DFT results

surface reaction CHCHCCH(O)CH2CH2CC* + O* ⟶ CHCHCCH(O)CH2CHCC* + OH* on the Rh(100) slab / rev-vdW-DF2 / C-H bond length in the transition state (breaking bond) 1.40 Å / length of the forming H-O bond in the transition state 1.20 Å / abs(ν_imag) at the TS, rigid slab 1308 cm^-1 / q_Bader(ads) at the TS -1.68 e / zero-point energy correction to the forward activation energy -0.14 eV